Calculated properties

HSE06 on r²SCAN geometries gives a Ga atom (bonded to 5 O; 2.28 Å from the defect) at interstitial H (charge -1; as a hydroxyl; nearest metals Ga at 2.3 Å, Ga at 2.3 Å, Zn at 2.4 Å, Zn at 2.5 Å and In at 3.2 Å) in melt-quenched amorphous InGaZnO₄ (quench rate 270 K/ps) (remark: such values missed their lab check; a learned potential made the glass; metals trap two of the electrons, and in HSE06 such forms are almost never as stable as charge +1; includes a lasting rearrangement of the glass) a C_Q(⁷¹Ga) of -14.0 MHz.